Computed values

With PBEsol ΔSCF on HSE06 geometries, we obtain for a Zr atom (bonded to 6 O at 2.05 to 2.46 Å; 2.1 Å from the defect's centre; 3.6 Å into the orthorhombic Hf0.5Zr0.5O2 from the interface) at an O vacancy (charge -2; 1.8 Å into the orthorhombic Hf0.5Zr0.5O2 from the interface) in a stack of orthorhombic Hf₀.₅Zr₀.₅O₂(100) slab supported on non-crystalline SiO₂ (remark: atoms' shifts narrowly missed their lab check; one small model of the interface; the alloy is an ordered stand-in) a Zr 3d core-level shift relative to the same atom in the defect-free structure of -2.04 eV, an initial-state component of the Zr 3d CLS vs. the same atom in the defect-free cell of -1.26 eV and a final-state component of the Zr 3d CLS vs. the same atom in the defect-free cell of -0.78 eV.
With r2SCAN ΔSCF on HSE06 geometries, we obtain for a Zr atom (bonded to 6 O at 1.97 to 2.14 Å; 1.1 Å into the amorphous ZrO2 from the interface) in a stack of amorphous ZrO₂/amorphous Al₂O₃ heterostructure (remark: atoms' shifts narrowly missed their lab check; one small model of the interface) a ΔBE(Zr 3d) vs. the amorphous ZrO₂ interior mean of -0.11 eV.
Calculations on a hydrogen interstitial defect paired with a hydrogen interstitial defect in ordered Hf₀.₅Zr₀.₅O₂ in Pc (polar orthorhombic phase, Hf and Zr in alternate (001) planes, charge -2, atom: Zr with 2 H at 1.91 to 1.96 Å and 7 O at 2.09 to 2.75 Å, 1.9 Å from the defect) with r2SCAN ΔSCF (remark: such values missed their lab check, which had only other elements) yield a binding-energy shift of the Zr 3d photoemission peak from its position in the defect-free material of -0.73 eV, an initial-state term of ΔEB(Zr 3d) (defective minus perfect crystal) of -0.38 eV and a core-hole screening component of the zirconium 3d XPS chemical shift vs. the defect-free crystal of -0.35 eV.
Calculations on a substitutional ruthenium impurity at the zirconium site in monoclinic zirconia in P2₁/c (charge -2, atom: Zr with 7 O at 1.97 to 2.29 Å, 3.9 Å from the defect) with PBEsol ΔSCF on r2SCAN geometries (remark: such values missed their lab check, which had only other elements) yield a binding-energy shift of the Zr 3d photoemission peak from its position in the defect-free material of -0.93 eV.